r²SCAN molecular dynamics run on amorphous SiO2 with 4.1 Si-CH3 per nm², one impact of a neutral 25 eV Ar atom, normal incidence, b = 1.54 Å and 1.40 Å to O atoms at 3.2 Å and 5.8 Å below the top respectively, Ts = 0 K (remark: not checked against measurements; a longer run might end differently; one trajectory, not a mean; a learned potential made the glass) finished: number of the slab's bonds left broken = 0.00
r²SCAN molecular dynamics run on fluorinated m-HfO2(-111) (18.3 F/nm²), one impact of a neutral 50 eV Kr atom, θ = 0°, impact point 0.1 Å from the uppermost Hf atom, impact parameter 0.54 Å to an F at +1.8 Å and 0.10 Å to an Hf at 0 Å relative to the top, Ts = 0 K (remark: not checked against measurements; one trajectory, not a mean) finished: number of the slab's bonds left broken (between the atoms that remain, after relaxing) = 4, number of new bonds in the slab (between the atoms that remain, after relaxing) = 6